Computed values

formula  space group  method  result
CaBi<sub>2</sub>O<sub>4</sub>  C2/m  r²SCAN+D3(BJ)  average distance from Ca to its 7 nearest neighbors 2.493 angstrom
ordered Sr<sub>0.5</sub>Ca<sub>1.5</sub>SnO<sub>4</sub>  Pm  DFT-r2SCAN  average distance from Ca to its 7 nearest neighbors 2.453 angstrom; average distance from Sr to its 7 nearest neighbors 2.543 angstrom